DFT results

crystal & system & method & result \\
\hline
gas-phase abstraction pathway from AlH(CH$_{3}$)$_{2}$ + Br to AlH(CH$_{2}$)(CH$_{3}$) + HBr & - & ωB97M-V//ωB97X-D3(BJ) & Eckart tunnelling factor κ at 100 °C for the highest TS 1; Eckart tunnelling factor κ at 200 °C for the highest TS 1; Eckart tunnelling factor κ at 300 °C for the highest TS 1; Eckart tunnelling factor κ at 400 °C for the highest TS 1 \\
gas-phase ligand-exchange reaction PtF$_{6}$ + SiH$_{3}$N(CH$_{3}$)$_{2}$ → Pt(N(CH$_{3}$)$_{2}$)F$_{5}$ + SiH$_{3}$F & - & ωB97M-V//ωB97X-D3(BJ) & Eckart tunneling coefficient at the highest-lying TS of the triplet channel at 100 °C 1; Eckart tunneling coefficient at the highest-lying TS of the triplet channel at 200 °C 1; Eckart tunneling coefficient at the highest-lying TS of the triplet channel at 300 °C 1; Eckart tunneling coefficient at the highest-lying TS of the triplet channel at 400 °C 1 \\
gas-phase ligand-exchange reaction HfF$_{4}$ + BBr$_{3}$ → HfBrF$_{3}$ + BBr$_{2}$F & - & ωB97M-V//ωB97X-D3(BJ) & Eckart tunnelling factor κ at 100 °C for the highest TS 1; Eckart tunnelling factor κ at 200 °C for the highest TS 1; Eckart tunnelling factor κ at 300 °C for the highest TS 1; Eckart tunnelling factor κ at 400 °C for the highest TS 1 \\
abstraction reaction Al(CH$_{3}$)$_{3}$ + NH$_{2}$ → Al(CH$_{2}$)(CH$_{3}$)$_{2}$ + NH$_{3}$ in the gas phase & - & ωB97M-V//ωB97X-D3(BJ) & Eckart tunnelling factor κ at 100 °C for the highest TS 1; Eckart tunnelling factor κ at 200 °C for the highest TS 1; Eckart tunnelling factor κ at 300 °C for the highest TS 1; Eckart tunnelling factor κ at 400 °C for the highest TS 1 \\
protonolysis channel of the gas-phase WCl$_{6}$ + CH$_{3}$C(O)OH reaction leading to W(CH$_{3}$C(O)O)Cl$_{5}$ + HCl & - & ωB97M-V//ωB97X-D3(BJ) & Eckart tunnelling factor κ at 100 °C for the highest TS 1; Eckart tunnelling factor κ at 200 °C for the highest TS 1; Eckart tunnelling factor κ at 300 °C for the highest TS 1; Eckart tunnelling factor κ at 400 °C for the highest TS 1 \\
the gas-phase protolysis TiCpCl3 + N2H4 → Ti(NH2NH)CpCl2 + HCl & - & ωB97M-V//ωB97X-D3(BJ) & Eckart tunnelling factor κ at 100 °C for the highest TS 1; Eckart tunnelling factor κ at 200 °C for the highest TS 1; Eckart tunnelling factor κ at 300 °C for the highest TS 1; Eckart tunnelling factor κ at 400 °C for the highest TS 1 \\
reaction WH2(C5H5)2 + SiCl$_{4}$ → WHCl(C5H5)2 + SiHCl$_{3}$ in the gas phase & - & ωB97M-V//ωB97X-D3(BJ) & Eckart tunnelling factor κ at 100 °C for the highest TS 1; Eckart tunnelling factor κ at 200 °C for the highest TS 1; Eckart tunnelling factor κ at 300 °C for the highest TS 1; Eckart tunnelling factor κ at 400 °C for the highest TS 1 \\
abstraction reaction B(CH$_{3}$)$_{3}$ + CH$_{3}$ → B(CH$_{2}$)(CH$_{3}$)$_{2}$ + CH$_{4}$ in the gas phase & - & ωB97M-V//ωB97X-D3(BJ) & Eckart tunnelling factor κ at 100 °C for the highest TS 5.3; Eckart tunnelling factor κ at 200 °C for the highest TS 2.7; Eckart tunnelling factor κ at 300 °C for the highest TS 1.9; Eckart tunnelling factor κ at 400 °C for the highest TS 1.6 \\
gas-phase oxidative addition of HCl at Ir(hfac)(CO)$_{2}$ to form IrH(hfac)Cl(CO)$_{2}$ & hfac: hexafluoroacetylacetonate & ωB97M-V//ωB97X-D3(BJ) & Eckart tunnelling factor κ at 100 °C for the highest TS 1.4; Eckart tunnelling factor κ at 200 °C for the highest TS 1.3; Eckart tunnelling factor κ at 300 °C for the highest TS 1.2; Eckart tunnelling factor κ at 400 °C for the highest TS 1.1 \\
gas-phase abstraction step [Ir(EtCp)(CO)2] + NH$_{2}$ → [Ir(cyclo[C(CH$_{2}$CH$_{2}$)CHCHCHCH])(CO)$_{2}$] + NH$_{3}$ & - & ωB97M-V//ωB97X-D3(BJ) & Eckart tunnelling factor κ at 100 °C for the highest TS 10; Eckart tunnelling factor κ at 200 °C for the highest TS 4.1; Eckart tunnelling factor κ at 300 °C for the highest TS 2.6; Eckart tunnelling factor κ at 400 °C for the highest TS 2 \\
the gas-phase oxidative addition Ir(acac)(cod) + CH3OH → IrH(CH3O)(acac)(cod) & acac: acetylacetonate, cod: 1,5-cyclooctadiene & ωB97M-V//ωB97X-D3(BJ) & Eckart tunnelling factor κ at 100 °C for the highest TS 3.4; Eckart tunnelling factor κ at 200 °C for the highest TS 2; Eckart tunnelling factor κ at 300 °C for the highest TS 1.6; Eckart tunnelling factor κ at 400 °C for the highest TS 1.4 \\
the gas-phase protolysis TiCpCl3 + N2H4 → Ti(NH2NH)Cl3 + CpH & - & ωB97M-V//ωB97X-D3(BJ) & Eckart tunnelling factor κ at 100 °C for the highest TS 3.6; Eckart tunnelling factor κ at 200 °C for the highest TS 2.1; Eckart tunnelling factor κ at 300 °C for the highest TS 1.6; Eckart tunnelling factor κ at 400 °C for the highest TS 1.4 \\